Computed values

Within r²SCAN, RbKCa2W2Re2O16 [#3] is found to have a G of 22 GPa and a modulus of elasticity of 57 GPa.